First-principles data

| formula | space group | functional | remark | result |
|---|---|---|---|---|
| triclinic RbCoNpN₃ | P1̄, no. 2 | DFT (r2SCAN) | - | effective mass of electrons 1.20 m₀ |
| monoclinic BaTi₂(P₂O₇)₂ | C2/c, no. 15 | r2SCAN+U | - | per-atom electron population of the occupied O(2p) states 4.9; mean energy of the filled oxygen 2p states measured from the valence band edge -5.22 eV |
| Sr2Ca4Sb3F2 | I4/mmm | r2SCAN+rVV10 | - | unsigned quadrupole coupling constant (QCC) of Ca 2.04 MHz; highest zero-field quadrupole resonance frequency of the Ca nuclei 0.437 MHz; zz component of the F electric-field-gradient tensor in its principal axis system -2.56 ×10²¹ V/m²; EFG asymmetry parameter η at the F site 0.00 |
| HfNbAl4 | F-43m | DFT (r2SCAN) | - | abs. cross section per particle volume (small sphere in water, 400–700 nm) 11 μm²/μm³; abs. cross section per particle volume (small sphere in water, 700–1350 nm) 5.2 μm²/μm³ |
| monoclinic C₁₀H₁₂MnN₂O₈S₂ | P2₁/c, no. 14 | r2SCAN+rVV10 | - | Bader volume averaged over N sites 14.4 Å³; Bader volume averaged over H sites 4.4 Å³; Bader volume averaged over Mn sites 10.2 Å³; Bader volume averaged over C sites 10.2 Å³; Bader volume averaged over O sites 17.0 Å³; Bader volume averaged over S sites 5.1 Å³ |
| orthorhombic Ba₂ZnGe₃ | Fmmm, no. 69 | DFT (r2SCAN) | - | formation energy -0.6 eV per atom |
| monoclinic Li₂Pd(OH)₆·2H₂O | P2₁/c, no. 14 | r2SCAN+rVV10 | - | mh* (17° from c) 3.2 m₀; m* of holes at 17° from the normal to (100) 14 m₀ |
| rhombohedral titanium(III) sulfide (Ti₂S₃) | R3̄c, no. 167 | DFT (r2SCAN) | metallic, and in good metals electrons carry most of the heat | Pugh's ratio B/G 1.68; longitudinal wave speed cL 7.17 km/s; transverse elastic wave velocity vt 4.13 km/s; average sound velocity 4.58 km/s; TD 522 K; minimum phonon thermal conductivity 1.3 W m⁻¹ K⁻¹ |